{"compound": "Ca3SiO5", "space_group": "I4/mcm", "method": "RS-DDH", "computed minimum direct band gap [eV]": 6.893}
{"compound": "AlB4N5", "space_group": "I-4", "method": "DD-r²SCANH", "computed minimum direct band gap [eV]": 6.912}
{"compound": "Pb2CdSn3S6", "space_group": "C2/m", "method": "DFT-r2SCAN", "computed minimum direct band gap [eV]": 0.557}
{"compound": "chalcopyrite ZnGeAs2", "system": "(100) plane strained biaxially by +3%", "method": "PBEsol0", "computed minimum direct band gap [eV]": 1.061, "lab value": "unstrained ZnGeAs2 (chalcopyrite, I-42d): band gap 1.16 eV"}